Simulation summary

| Crystal | Symmetry | Case | Theory | Remark | Result |
|---|---|---|---|---|---|
| perovskite cell of 8 CaTiO3 units with 1 of its calcium atoms replaced by zinc | - | stress-relaxed, Pm phase | r2SCAN+rVV10 | not checked against measurements | maximum O displacement from the ideal position 0.62 angstrom |
| NO on Ru(0001) with 1.3 cod nm⁻² preadsorbed | - | 1.59 nm² cell, cod: 1,5-cyclooctadiene | optB88-vdW//rev-vdW-DF2 | the same calculation in rev-vdW-DF2 missed its lab check on clean surfaces | adsorption energy (negative values indicate binding) -2.96 eV |
| first transition state in the aqueous cleavage of the Si-O bond of SiF3-OHf(OH)3 (a cluster model of a silicate of Hf) by HF | - | 3 further explicit waters, etchant at 1 mol/L, associative path; at this point: Si-F forms | B3LYP-D4/C-PCM | - | Si(central)–O(leaving) bond length 1.578 angstrom; imaginary frequency magnitude 96 cm-1; bond-forming Si–F distance 2.394 angstrom; ∠(incoming group···central atom–leaving group) 83 deg |
| 4H-SiC | - | C-Mg pair (C_i–Mg_Si), 4H polytype, charge +1, spin 1/2, on the quasi-cubic site of Si, about Cs symmetry, nucleus: C with 1 C at 1.52 Å and 3 Si at 1.91 to 1.95 Å, 1.52 Å from the atom with the most spin | r2SCAN on HSE06 geometries | - | Voronoi spin population of the atom 0.060 electrons |
| reaction MoO2(acac)2* → MoO(acac)2* + O* on Mo(110) precovered with 14.3 Al per nm² | - | 1.75 nm² cell, acac: acetylacetonate | harmonic transition-state theory on rev-vdW-DF2 | this method missed its lab check on clean surfaces' barriers; no saddle, as the path falls straight to the products; may be too fast, as any rise to the separated fragments isn't counted | log10 of the forward rate constant in s⁻¹ at 200 °C 11.7; log10 of the forward rate constant in s⁻¹ at 300 °C 12.0; log10 of the forward rate constant in s⁻¹ at 400 °C 12.1; log10 of the reaction probability per gas-surface collision at 300 °C 0.0 |
| the reaction Al(C2H5)2(dmap)* → Al(C2H5)(dmap)* + C2H5* on Al-terminated Ni2Al3(10-11) | - | dmap: 1-dimethylamino-2-propoxide | rev-vdW-DF2 | this method missed its lab check; no saddle was found on the path | proposed-path barrier height above the adsorbed initial state 0.39 eV; highest energy on the proposed pathway, relative to the vapor-phase reactant -1.57 eV |
| amorphous Ru80P20 with one Ru atom replaced by V | - | averaged over sites | r2SCAN | not checked against measurements; a learned potential made the glass; sites were chosen for an easy hop of the host's atom | dopant–vacancy pair binding energy, adjacent Ru vacancy, positive if attractive 0.00 eV; jump barrier into an adjacent ruthenium vacancy 0.74 eV |
| monoclinic HfO2(001) on amorphous SiO2 | - | O atom (bonded to 3 Hf at 1.97 to 2.26 Å; 5.0 Å from the defect's centre; 2.0 Å into the monoclinic HfO2 from the interface) at a regular Si atom (as a self-trapping site) (charge -2; 1.4 Å into the amorphous SiO2 from the interface) in a stack | HSE06 ΔSCF | atoms' shifts narrowly missed their lab check; one small model of the interface; atoms move off their sites | O 1s BE shift vs. the mean BE inside defect-free m-HfO2 -1.28 eV |
| zinc indium gallium oxide ZnInGaO4 | #160 | substitutional Sb impurity at the In site (SbIn), ordered model, q = +2 | r2SCAN + T-matrix | not checked against measurements; the defect's scattering is probably a little low; a charged defect's resonance can depend on the cell's size; the real, disordered material conducts heat much less well | lowest phonon resonance frequency (sharp or broad resonance) in the scattering phase shifts 2.5 THz |
| the gas-phase protolysis Ta((CH3)3CN)(N(CH3)2)3 + HI → Ta((CH3)3CN)(N(CH3)2)2I + HN(CH3)2 | - | - | r2SCAN-D4//ωB97X-D3(BJ) | the same calculation in ωB97M-V missed its lab check on transition metals' reaction enthalpies | Δ_rH(298 K) -89.5 kJ mol⁻¹ |
| rock-salt MgO | - | substitutional Mn impurity at the Mg site (MnMg), charge +1, spin 2, about D4h symmetry, nucleus: Mg with 6 O at 2.07 to 2.12 Å, 2.99 Å from the atom with the most spin, mean of 4 alike | DD-PBE0 on HSE06 geometries | - | C_Q(²⁵Mg) 1.17 MHz; Voronoi spin population of the atom 0.001 electrons |
| aqueous oxidation of the Si-P bond of SiH2(OH)-PH2 (a cluster model of phosphorus-doped silicon) by ClO⁻ | - | stepwise oxidation mechanism, 3 additional explicit waters, etchant concentration 1 mol/L | r2SCAN-D4/SMD//B3LYP-D4 | this method missed its lab check; the change with temperature is unreliable; only the oxidant's O transfer was searched, and its Cl transfer may be much faster | log10(k_Eyring/s⁻¹) per bond at 80 °C with 1 mol/L etchant 6.7 |